Computed values

* trigonal S7 Se1 Sn2 V2 [P3m1, trigonal], pressure: 1 GPa: LDA (remark: doubtful: the average over energy may be far from the value at the Fermi level itself, and can even change the other way) density of electronic states g(E) within roughly 0.4 eV on either side of the Fermi level 0.463 states/eV per atom
* triclinic C1 Hf4 N2 [P-1, triclinic]: PBEsol density of electronic states g(E) within roughly 0.4 eV on either side of the Fermi level 0.281 states/eV per atom
* orthorhombic Fe4 Ge4 Hf2 Nb1 [Immm, orthorhombic], FM state: PBEsol density of electronic states g(E) within roughly 0.4 eV on either side of the Fermi level 0.885 states/eV per atom, spin polarization near the Fermi level -29.46 %, maximum local spin moment 1.226 μ_B
* Mn5Pt [Cmmm]: mTASK density of electronic states g(E) within roughly 0.4 eV on either side of the Fermi level 0.500 states/eV per atom, maximum local spin moment 3.964 μ_B
* monoclinic B8 Hf1 Nb4 Ta1 [C2/m, monoclinic], +2.25% (001) biaxial strain: rMS-RPBEl density of electronic states g(E) within roughly 0.4 eV on either side of the Fermi level 0.262 states/eV per atom
* monoclinic Cu2 Hf5 Pt2 Zr3 [Cm, monoclinic], pressure: 1.5 GPa: SG4 density of electronic states g(E) within roughly 0.4 eV on either side of the Fermi level 0.678 states/eV per atom
* Ag3CuBr8 [R-3m]: N12 density of electronic states g(E) within roughly 0.4 eV on either side of the Fermi level 0.989 states/eV per atom
* orthorhombic Co6 Pt5 Ti1 [Cmmm, orthorhombic]: r2SCAN+rVV10 (remark: doubtful) density of electronic states g(E) within roughly 0.4 eV on either side of the Fermi level 0.829 states/eV per atom, spin polarization near the Fermi level -54.79 %, maximum local spin moment 1.962 μ_B